MnGeP4O14 (space group P1), temperature: 300 | r²SCAN+U (remark: without scattering by spins) | directionally averaged isotopically pure lattice thermal conductivity κ_lat at 300 K from the Boltzmann transport equation with r²SCAN+U 6.31 W/m·K
Ni11Zn2O13 (space group Immm) | r²SCAN+U (remark: without scattering by spins) | directionally averaged isotopically pure lattice thermal conductivity κ_lat at 300 K from the Boltzmann transport equation with r²SCAN+U 23.93 W/m·K
Re3Ni34O40 (space group I4/mmm) | r²SCAN+U (remark: without scattering by spins) | directionally averaged isotopically pure lattice thermal conductivity κ_lat at 300 K from the Boltzmann transport equation with r²SCAN+U 12.94 W/m·K